Na2InO2F (Pmmn) by r2SCAN => formation energy from the elements -2.21 eV atom⁻¹
TaPt (P4/mmm) by r²SCAN+rVV10 => formation energy from the elements -0.50 eV atom⁻¹
Hg(NH2)Br (Pmma) by r²SCAN+D4 => formation energy from the elements -0.35 eV atom⁻¹
LiMgCd2 (Fm-3m) by r2SCAN => formation energy from the elements -0.18 eV atom⁻¹
Li2Si6O13 (C2) by r²SCAN+rVV10 => formation energy from the elements -2.93 eV atom⁻¹
Nb2Pd5Te5 (C2) by r²SCAN+rVV10 => formation energy from the elements -0.36 eV atom⁻¹
CaCuBeSi2 (I-4m2) by r²SCAN+rVV10 => formation energy from the elements -0.38 eV atom⁻¹
La2NiOsSi6 (Amm2) by PBEsol => formation energy from the elements -0.73 eV atom⁻¹
BaAlSn (P-6m2) by r2SCAN => formation energy from the elements -0.57 eV atom⁻¹
MgGa2As3H3Se (Cmc2_1) by r2SCAN => formation energy from the elements -0.34 eV atom⁻¹
anti-K2NiF4-type Ba4As2O by r²SCAN+rVV10 => formation energy from the elements -1.80 eV atom⁻¹
AcNiGe2Si (I4mm) by r2SCAN => formation energy from the elements -0.58 eV atom⁻¹